Calculated properties

MgNiTi2O6 (R3) by r2SCAN+U -> dNN(Ti–O) 1.87 Å, dNN(Mg–O) 2.04 Å, dNN(Ni–O) 2.06 Å
trigonal CsSbP2O8 (P-3) by r²SCAN -> dNN(P–O) 1.48 Å, dNN(Sb–O) 1.96 Å, dNN(Cs–O) 3.14 Å
cubic In2MnO4 (Fd-3m) by r2SCAN+U -> dNN(Mn–O) 2.10 Å, dNN(In–O) 2.18 Å
monoclinic V2BaF12 (C2) by r2SCAN+rVV10 -> dNN(V–F) 1.71 Å, dNN(Ba–F) 2.71 Å
orthorhombic ScBiO3 (Pnma) by r²SCAN -> dNN(Sc–O) 2.12 Å, dNN(Bi–O) 2.23 Å
hexagonal AlSe (P6_3/mmc) by r2SCAN+rVV10 -> dNN(Al–Se) 2.45 Å
monoclinic AgInS2O8 (C2/m) by r²SCAN -> dNN(S–O) 1.44 Å, dNN(In–O) 2.12 Å, dNN(Ag–O) 2.39 Å
scheelite-type PrAsO4 by r²SCAN -> dNN(As–O) 1.70 Å, dNN(Pr–O) 2.47 Å
Na2TeO4 (Pbcn) by r²SCAN -> dNN(Te–O) 1.85 Å, dNN(Na–O) 2.22 Å
hexagonal Cu2Th (P6/mmm) by r²SCAN -> Cu–Cu nearest-neighbor distance 2.52 Å, dNN(Th–Cu) 3.06 Å
orthorhombic HfNBr (Pmmn) by r2SCAN+rVV10 -> dNN(Hf–N) 2.12 Å, dNN(Hf–Br) 2.73 Å
α-rhombohedral B by r²SCAN -> B–B nearest-neighbor distance 1.67 Å